DFT results

hybrid DFT (HSE06) run on RuW5Ta6 (Immm, No. 71) finished: DOS within ~0.4 eV of EF = 0.486 states/eV per atom
HSE03 run on Zn4Mg6Sr (P-6m2, No. 187), Al incorporated on the Mg sublattice (12-fold site), 1 in 18 finished: DOS within ~0.4 eV of EF = 0.335 states/eV per atom
r2SCAN+rVV10 run on CrZrGe (P31m, No. 157) finished: DOS within ~0.4 eV of EF = 0.531 states/eV per atom, spin polarization near EF = -15.76 %, max. atomic spin moment ms = 2.630 Bohr magnetons
DFT (PBEsol) run on MoTi7C4 (R3m, No. 160), neutral Ti interstitial, 24-atom cell finished: DOS within ~0.4 eV of EF = 0.619 states/eV per atom